Calculated properties

r2SCAN meta-GGA run on interstitial H at the Σ3 (112)[1-10] symmetric tilt grain boundary in fluorite CoSi2, 0.96 solute atoms/nm² finished: shortest H-Co distance = 1.52 Å, shortest H-Si distance = 1.79 Å, Bader charge of the H solute = -0.37 e, expansion normal to the boundary, relative to the clean one = 0.02 Å